Computed values

C on Si's site near the interface of nitrided SiO2 on the polar faces of 4H-SiC, 0.9 Å into the amorphous SiO2 from interface 2, the C face, (000-1), of 4H-SiC against nitrided SiO2, at a site bonded to 1 C + 3 O
functional: HSE
remark: one site in one model; a metastable level; includes a wider rearrangement of the stack; not converged with the cell's size; its depth differs with its charge; this method missed its lab check; includes rebonding
ε<sub>vert</sub>(+2 → +1) − E<sub>VBM</sub> of 4H-SiC: 3.32 eV
Franck-Condon shift in the final state of the +2 → +1 charge transition: 3.18 eV
total mass-weighted displacement, +2/+1: 11.8 amu^½ Å